Simulation summary

We ran r2SCAN on Be impurity in hexagonal vanadium nitride (VN) (space group P-6m2) (element-rich limits at μ_i = μ_i(pure element) or where a vacancy formation energy reaches zero, other compounds neglected) (remark: this method missed its lab check; a structure wasn't relaxed in its final electronic state; this route is in doubt) and found that its equilibrium activation energy Q for diffusion via V vacancies in the V-rich limit, measured from its lowest-energy site is 7.70 eV, its activation energy for N-vacancy-mediated diffusion at equilibrium under V-rich conditions, referenced to the most stable site is 5.36 eV, its activation energy for V-vacancy-mediated diffusion at equilibrium under N-rich conditions, referenced to the most stable site is 3.39 eV and its N-rich equilibrium activation enthalpy of diffusion via V_N, with its most stable site as the zero of energy is 11.88 eV.